DFT results

rhombohedral BiIn₃S₂Te₄ (space group #160)
functional: r²SCAN+D3(BJ)
density of states within about 0.2 eV of the Fermi level: 0.136 states/eV per atom

tetragonal Sr₂CrO₂Cl₂ (space group #139)
functional: DFT-r2SCAN
remark: not the ground state
net moment: 0.57 μB per atom

tetragonal HfZrV₂Si₂ (space group #107)
functional: PBEsol+DMFT
largest lasting moment of a d shell in the paramagnet: 0.189 μB
largest instantaneous moment of a d shell: 1.853 μB
mass enhancement of the quasiparticles: 1.193

monoclinic Y₄Te₃SeS₃ (space group #5)
functional: DFT-PBEsol
volume: 27.2 Å³ per atom

monoclinic ZrW₂S₅Se (space group #8)
functional: rVV10
remark: without LO-TO splitting
top optical phonon: 405 cm⁻¹

TiV2Si6 (space group C222)
functional: WC
density of states within about 0.2 eV of the Fermi level: 0.339 states/eV per atom

Mn4Fe2GeSi (space group P-4m2), at 4 GPa
functional: DFT-r2SCAN
remark: doubtful
calculated band gap: 0.00 eV

orthorhombic La₂ZnSn (space group #25)
functional: DFT-HSE06
volume: 28.9 Å³ per atom